First-principles data

* NiCu2 (space group P-3m1): PBEsol mean atomic volume 11 Å³/atom
* triclinic W2VMoS2Te5Se (space group P1, #1): rev-vdW-DF2 theoretical bandgap energy 0.0 eV
* orthorhombic Co-Pt-Cu compound Co2Pt2Cu (space group Imm2, #44), (0 1 0) slab, 7.2 Å film: BLYP (remark: doubtful: it includes the strain energy of another functional's geometry) E_surf 1.4 J/m^2
* HfTiSi2O8 (space group Cm), neutral O vacancy (site 3 of 8), 36-atom cell: WC (remark: doubtful: differences from other cells or methods may come from unequal k-meshes, smearings or other settings) largest on-site spin moment 1.233 μB
* hexagonal Ni6CuGe (nickel copper germanide) (space group P-6m2, #187), platinum substitutional on nickel (PtNi) (site 1 of 2), 1 in 18: PBEsol density of states within about 0.4 eV of the Fermi energy 1.249 states/eV per atom, spin polarisation in the vicinity of the Fermi level -27.77 %, M_tot per cell 4.841 μB, largest on-site spin moment 0.359 μB
* tetragonal Zr-Ni-Zn compound Zr5NiZn4 (space group P4/mmm, #123), (1 1 0) slab, 9.2 Å film: BEEF-vdW (remark: doubtful: it includes the strain energy of another functional's geometry) E_surf 1.7 J/m^2
* Sc3Se2S (space group Immm), (100) surface, 3.7 Å film: r2SCAN theoretical bandgap energy 0.0 eV
* tetragonal Nb-Pd-Cu compound NbPd6Cu (space group P4/mmm, #123), neutral palladium monovacancy (VPd) (next to 4 Nb and 8 Pd), 32-atom cell, from the pure elements: LDA (remark: doubtful: it includes the strain energy of another functional's geometry) formation energy 2.2 eV
* monoclinic La4N2SSe2 (space group C2/m, #12): HSE06 theoretical bandgap energy 1.7 eV
* tetragonal SrCuTeF (space group P4/nmm, #129), antimony substitutional on tellurium (SbTe), 1 in 8: HISS (remark: doubtful) M_tot per cell 1 μB
* cubic KTlLiRhF6 (space group F-43m, #216): LDA effective mass of electrons 2.01 m₀
* rhombohedral Cd7S2Te5 (space group R3m, #160), indium substitutional on cadmium (InCd) (site 6 of 7), 1 in 21: r2SCAN unit-cell parameter a 4.515 Å, cell length c 77.43 Å, average distance from the dopant site to its 4 nearest neighbors 2.781 Å, atomic volume change ΔΩ/Ω_0 0.915 %
* AuAg5 (space group P-62m): SOGGA density of states within about 0.4 eV of the Fermi energy 0.284 states/eV per atom
* hexagonal Sr-Zn-Ga compound SrZn3Ga2 (space group P6/mmm, #191), neutral oxygen in an interstitial position (O_{i}), 36-atom cell: PBEsol density of states within about 0.4 eV of the Fermi energy 0.326 states/eV per atom
* tetragonal V-Mo-Cr compound V2MoCr (space group P4/mmm, #123), (1 1 0) slab, 4.2 Å film: PBEsol theoretical bandgap energy 0.0 eV
* TlAsP2Se6 (space group P21): HSE06 theoretical bandgap energy 2.3 eV
* cubic platinum(IV) selenide (space group Pa-3, #205): MACE-MPA-0 (machine-learned potential) polycrystalline longitudinal sound velocity 3.714 km/s, shear sound speed (polycrystalline) 1.801 km/s, Debye temperature from elastic wave velocities 222.0 K
* hexagonal Sc-Ru-Co-Sn compound Sc3RuCo2Sn3 (space group P-62m, #189): r2SCAN magnetic moment per atom 0.1 Bohr magnetons per atom
* Mg3V2O8 (space group Cmce), Ta substituting for V, 1 in 4: HSE06 unit-cell parameter a 6.068 Å, b-axis length 11.56 Å, cell length c 8.361 Å, average distance from the dopant site to its 4 nearest neighbors 1.852 Å, atomic volume change ΔΩ/Ω_0 2.558 %
* Nb5Mo5Si6 (space group P1), neutral Si vacancy (site 4 of 5), 32-atom cell, from the pure elements: PET-OMAD-S (machine-learned potential) formation energy 3.8 eV
* MgCdZn2Te4 (space group P3m1), Bi substituting for Te (next to 4 Zn), 1 in 16: LDA (remark: doubtful: it includes the strain energy of another functional's geometry) substitutional energy 1.8 eV
* stannite Cu2HgSnSe4 (space group I-42m, #121), manganese substitutional on copper (MnCu), 1 in 8: HISS (remark: doubtful: the moment doesn't fit the electron count, so bands are partly filled on this k-mesh) theoretical largest energy gap near the Fermi level 0.665 eV, theoretical energy gap between occupied and unoccupied states 0.000 eV, M_tot per cell 4.999 μB, largest on-site spin moment 4.590 μB [experimental value: undoped Cu2HgSnSe4 (tetragonal, I-42m): band gap = 0.17 eV]
* Al2SSe2 (space group Imm2), (010) surface, 11.3 Å film: HSE06 VBM depth below vacuum 7.0 eV
* orthorhombic Y-Ni-Sn compound Y2Ni2Sn (space group Immm, #71), (0 1 0) slab, 11.1 Å film: r2SCAN+rVV10 work function Φ 3.9 eV
* Li2BrI (space group Cm), (010) surface, 6.5 Å film: HSE06 E_surf 0.1 J/m^2
* hexagonal Ti4InC2P (space group P-6m2, #187), (11-20) slab, 4.7 Å film: HSE06 work function Φ 3.9 eV
* tetragonal Cs2PbF2Cl2 (space group I4/mmm, #139), (1 0 0) slab, 12.2 Å film: HSE06 theoretical lowest direct bandgap 4.587 eV
* NbMoRuC (space group P-6m2): PBEsol (remark: without LO-TO splitting) highest phonon wavenumber at q = 0 (without LO–TO splitting) 670 cm⁻¹
* rhombohedral ordered Sn0.125Si0.875C (space group R3m, #160), phosphorus substitutional on silicon (PSi) (site 3 of 7), 14.3% P: GFN1-xTB (tight binding) theoretical largest energy gap near the Fermi level 0.872 eV, theoretical energy gap between occupied and unoccupied states 0.000 eV
* tetragonal Mo-Ni-Au compound MoNiAu2 (space group P4mm, #99), neutral molybdenum monovacancy (VMo), 32-atom cell: r2SCAN density of states within about 0.4 eV of the Fermi energy 0.691 states/eV per atom
* hexagonal Cu2Si (copper silicide) (space group P-62m, #189), neutral silicon monovacancy (VSi) (site 1 of 2), 27-atom cell, Si-rich: HSE06 (remark: doubtful: it includes the strain energy of another functional's geometry) formation energy -0.1 eV
* orthorhombic YSc4AlN6 (yttrium scandium aluminum nitride) (space group Pmm2, #25), neutral nitrogen monovacancy (VN) (site 2 of 6), 48-atom cell, from the pure elements: N12 (remark: doubtful: it includes the strain energy of another functional's geometry) formation energy 2.1 eV